Calculations on CsUZrTe5 (cesium uranium zirconium telluride) (#51) (+1.5% [001]/[010] shear strain) with HISS yield a calculated electronic band gap of 0.0 eV.
Calculations on intermetallic Sc2NiIn8 (#123) with DFT (PBEsol) yield an atomic volume of 21 A^3/atom.
With GW (G₀W₀@HSE06), we obtain for InMnVF6 (indium manganese vanadium fluoride) (#149) (-2.4% uniaxial deformation along [11-20]) a calculated electronic band gap of 5.8 eV.
With hybrid DFT (HSE06), we obtain for VNiAs (Pnma) (+2% uniaxial strain along [100]) a D(E) averaged from about 0.4 eV below to about 0.4 eV above EF of 0.289 states/eV per atom, a strain energy of 3.574 meV atom⁻¹ and a uniaxial stress σ (positive in tension) of 4.411 GPa.
Calculations on intermetallic NbAlCo2 (#38) with DFT (LDA) yield a total magnetic moment per atom of 0.0 μB/atom. Experiment gives NbAlCo2 (L2_1, Fm-3m) a saturation moment per atom of 0.338 μB.
With DFT (PBEsol), we obtain for V8N (P42/mnm) an atomic volume of 12 A^3/atom.
Calculations on Si4AsN3O2 (P1) (P1 order with 42% unlike pairs) with MACE-MPA-0 (machine-learned potential) yield a heat of formation of -1.3 eV atom⁻¹.
Calculations on intermetallic PdCuZn4 (#12) with DFT (PBEsol) yield a bulk modulus of 132 GPa.
With PET-MAD-S 1.6 (machine-learned potential), we obtain for intermetallic Hf5Pt3 (#115) a polycrystalline shear modulus in the Voigt-Reuss-Hill approximation of 42.06 GPa, a Young's modulus (Voigt–Reuss–Hill average) of 115.6 GPa, a C11 of 230.5 GPa, a C12 of 89.73 GPa, a C13 of 112.8 GPa and a C33 of 301.2 GPa.
Calculations on intermetallic LaCuPb (#186) (in the DyCuPb lattice) with DFT (PBEsol) yield a D(E) averaged from about 0.2 eV below to about 0.2 eV above EF of 0.175 states/eV per atom.
Calculations on ScPd6Sb (scandium palladium antimonide) (#123) with SevenNet-l3i5 (machine-learned potential) yield a heat of formation of -0.6 eV atom⁻¹.
Calculations on NaLiBeGeSe4 (I-4) (+1% uniaxial strain along [001]) with SCAN0 yield a calculated smallest valence-to-conduction band gap at the same k-point of 4.324 eV.
With DFT (r2SCAN), we obtain for MgCdZn2Se4 (magnesium cadmium zinc selenide) (#119) a D(E) averaged from about 0.2 eV below to about 0.2 eV above EF of 0.152 states/eV per atom.
Calculations on intermetallic NiRu3Co2 (#38) (+4.5% (100) biaxial strain, out-of-plane dimension fixed) with DFT (PBEsol) yield a total magnetic moment per atom of 0.4 μB/atom.
Calculations on KLaZrSnO6 (P-42c) with DFT (r2SCAN) yield an effective mass of electrons of 0.57 m0.
With DFT (PBEsol), we obtain for Cd4Zn3S2Se5 (R3m) a D(E) averaged from about 0.4 eV below to about 0.4 eV above EF of 0.264 states/eV per atom.
Calculations on intermetallic In5MnPt6 (#71) with SevenNet-0 (machine-learned potential) (remark: doubtful: it relaxed to a cell whose proportions differ from the given one's by over 8%; without LO-TO splitting) yield a top zone-centre optical mode of 162 cm^-1.
Calculations on Rb3O4F (#139) with DFT (r2SCAN) yield a heat of formation of -1.3 eV atom⁻¹.
With DFT (r2SCAN), we obtain for Ga7P2As3Sb2 (#8) (under 2 GPa) a median energy of optical excitations of 4.200 eV.
Calculations on BaSbAsO6 (#149) with G0W0+BSE yield an EB of the lowest-lying direct exciton of 0.873 eV and an index of refraction at 589 nm (excitons included) of 1.857.
With DFT (r2SCAN), we obtain for L12 Pt3Ag an average Fermi velocity of 4.354 10⁵ m/s.
Calculations on Sc2Al3SiGe (#1) with DFT (r2SCAN) yield a lattice parameter a of 3.926 angstrom, a lattice parameter b of 5.221 angstrom, a c-axis lattice parameter of 6.427 angstrom, a calculated density of 3.734 g/cm³ and an average distance from each atom to its closest neighbor of 2.575 angstrom.
With rev-vdW-DF2, we obtain for Ag8In3Sn (R3m) (+1% uniaxial strain along [0001]) a D(E) averaged from about 0.4 eV below to about 0.4 eV above EF of 0.353 states/eV per atom.
Calculations on La2Pd2Sn (P4/mbm) (on the lattice of U2Pd2Sn) with DFT (PBEsol) yield an average distance from each atom to its closest neighbor of 2.788 angstrom and an average distance from the La site to its 6 nearest neighbors of 2.923 angstrom.
Calculations on W4Ge3Si5 (#8) with PET-MAD-S 1.6 (machine-learned potential) yield an atomic volume of 14 A^3/atom.
Calculations on FeCo2Ge (iron cobalt germanide) (#123) with DFT (PBEsol) yield an atomic volume of 11 A^3/atom.
With r2SCAN+rVV10, we obtain for C14H24CoN2O15P4 (#15) a total magnetic moment per atom of 0.1 μB/atom.
Calculations on LaAu2Li2 (I4/mmm) with DFT (r2SCAN) yield a D(E) averaged from about 0.2 eV below to about 0.2 eV above EF of 0.454 states/eV per atom.
With DFT (LDA), we obtain for Zr2FeIr (P4/mmm) a total magnetic moment per atom of 0.2 μB/atom.
Calculations on intermetallic Fe5Ga (#12) (spin polarisation off) with DFT (PBEsol) yield a D(E) averaged from about 0.2 eV below to about 0.2 eV above EF of 1.523 states/eV per atom and a total energy with respect to the ferromagnetically initialised solution of 160.2 meV per Fe atom.
With DFT (r2SCAN), we obtain for intermetallic MgMnRu2 (#166) a C33 of 322.8 GPa, a C44 of 60.26 GPa, a Γ-point frequency of the computational cell's topmost phonon branch of 355.3 cm^-1, a maximum local spin moment of 3.168 μ_B, a Hill-averaged Poisson ratio of 0.314 and a polycrystalline P-wave velocity of 5.547 km s⁻¹.
Calculations on intermetallic BaZnHgGa2 (#44) with r2SCAN+SOC yield a D(E) averaged from about 0.2 eV below to about 0.2 eV above EF of 0.395 states/eV per atom.